First-principles data

Cl-covered Si(100)-p(2×1) with all dimers doubly occupied (one Cl per dimer Si), Ti atom (in C4H12O4Ti; bonded to 4 O, and to Cl of the surface) of reacted Ti(OMe)4 (turned into C4H12ClO4Ti (with Cl from the slab, on Si)), surface concentration Γ = 0.85 nm⁻² by r2SCAN ΔSCF on r2SCAN+rVV10 geometries (remark: not checked against measurements; other products may be lower; less sure, as electrons probably drifted into a level that the hole pulls down; less sure for a transition metal in a compound) => core-level Ti 2p3/2 binding-energy shift (relative to Ti bonded to 4 O in gaseous Ti(OMe)4) 0.10 eV, final-state (screening) part of the Ti 2p3/2 shift (relative to Ti bonded to 4 O in gaseous Ti(OMe)4) -1.62 eV
tetragonal rutile stannic oxide, In_Sn center, charge +1, spin 1, about C2v symmetry, nucleus: In with 6 O at 2.06 to 2.31 Å, part of the defect, 2.3 Å from the atom with the most spin by DD-PBE0 on HSE06 geometries (remark: the isotropic part lacks core polarization) => isotropic part of the ¹¹⁵In hyperfine interaction -43.8 MHz, axial hyperfine parameter b for indium-115 (with A∥ = a + 2b) -1.10 MHz
Ga-Zn-O in the amorphous phase (Ga:Zn at. ratio 1:2), O atom (bonded to 2 Ga and 2 Zn; to 1 Ga and 2 Zn without the defect; 2.67 Å from the defect) at interstitial H (charge -1; as a hydroxyl; nearest metals Zn at 2.3 Å, Zn at 2.4 Å, Zn at 2.6 Å, Zn at 2.7 Å and Ga at 3.0 Å) by r²SCAN (remark: such values missed their lab check; a learned potential made the glass; metals trap two of the electrons, and in HSE06 such forms are almost never as stable as charge +1; includes a lasting rearrangement of the glass) => ¹⁷O quadrupole coupling C_Q (eQV_zz/h) 1.90 MHz, quadrupole asymmetry parameter η 0.67
In-Ga-Zn oxide (amorphous, 3:1:1 metal atomic ratio), O atom (bonded to 3 In; 2.87 Å from the defect) at interstitial H (charge +1; as a hydroxyl; nearest metals In at 2.4 Å, Zn at 2.5 Å, Zn at 2.6 Å, In at 2.6 Å and In at 2.6 Å) by HSE06 on r2SCAN geometries (remark: such values missed their lab check; a learned potential made the glass) => ¹⁷O quadrupole coupling C_Q (eQV_zz/h) 5.26 MHz
cobalt monosilicide (CoSi) (P213, no. 198), substrate-free layer, 1.77 nm thick, parallel to the (111) plane, 28-atomic-layer slab, asymmetrically terminated, top ending in Co and truncated 0.71 Å above the next Si layer by RPBE on rescaled r2SCAN geometries (remark: this method missed its lab check on elements' work functions) => mean work function φ (upper and lower surfaces) 4.70 eV
amorphous ZnSnO3 with one added Ni atom, net charge +2, mean of the cells by r²SCAN (remark: not checked against measurements; a learned potential made the glass; a lower path may be missing) => barrier to diffuse 10 Å from its lowest-energy site 1.92 eV
aqueous cleavage of the Si-O bond of Si-OH at a bridgehead of the cage Si(OSiH2O)3SiH (a cluster model of SiO2) by H3PO4, 3 additional explicit water molecules, 1 M etchant, associative mechanism by ωB97M-V/SMD//B3LYP-D4 (remark: this method missed its lab check; in ωB97M-V/SMD it lies below a neighboring minimum, so is no barrier from that side) => relative Gibbs energy of TS2 (hydrogen transfer, 25 °C, separated reactants as zero) 61.2 kJ/mol
fluorinated (-111) surface of monoclinic HfO2 with 18.3 F atoms per nm², ligand transfer F* + AlCl2(CH3) → Cl* + AlFCl(CH3), which hands Cl to a top Hf atom (originally bonded to 5 F and 3 O), in-plane supercell area: 1.31 nm2 by HSE06-D3(BJ)//r2SCAN+rVV10 (remark: not checked against measurements; the starting site has a lower form; the surface is metastable, as it has a lower form) => energy of the most stable bound state found, relative to the separated reactants -1.79 eV
o-Hf0.5Zr0.5O2(100)/a-SiO2 heterostructure, O atom (bonded to 1 H at 0.96 Å, 1 Si at 1.80 Å and 1 Zr at 2.25 Å; bonded to the added H; 0.8 Å into the amorphous SiO2 from the interface) at interstitial H (charge +1; 1.0 Å into the amorphous SiO2 from the interface) in a stack by PBEsol ΔSCF on HSE06 geometries (remark: atoms' shifts narrowly missed their lab check; one small model of the interface; the alloy is an ordered stand-in) => O 1s core-level shift relative to the same atom in the defect-free structure 1.68 eV, O 1s ΔBE, initial-state part (with defect minus without, same atom) 0.88 eV, final-state component of the O 1s CLS vs. the same atom in the defect-free cell 0.80 eV
amorphous In-Ga-Zn oxide (In:Ga:Zn = 2:1:1), O atom (neighbours Ga at 1.87 Å (which has 5 O), In at 2.08 Å (4 O), In at 2.21 Å (5 O); 1.61 Å from the defect) at an O vacancy (charge +2; the missing O was bonded to 2 In, 1 Ga and 1 Zn; nearest metals In at 2.1 Å, Ga at 2.4 Å, In at 2.7 Å, Zn at 2.7 Å and In at 3.5 Å) by LAK on r2SCAN geometries (remark: such values missed their lab check; a learned potential made the glass) => ¹⁷O quadrupole coupling C_Q (eQV_zz/h) 4.50 MHz, quadrupole asymmetry parameter η 0.53
β-Ga2O3 (C2/m), Hf on Ga's site next to Li on Ga's site, charge +1, spin 1, on the Ga site with 4 O at a mean 1.84 Å and the Ga site with 6 O at a mean 2.00 Å, about C1 symmetry, nucleus: Ga with 4 O at 1.82 to 1.89 Å, 3.55 Å from the atom with the most spin by r2SCAN on HSE06 geometries (remark: the sign means little, as η is near 1) => ⁶⁹Ga quadrupole coupling constant -21.6 MHz
rutile magnesium fluoride, Nb_Mg center by r2SCAN with HSE06 band edges (remark: a further charge may be stable) => highest thermodynamically stable charge state 3 e, lowest stable defect charge state 0.00 e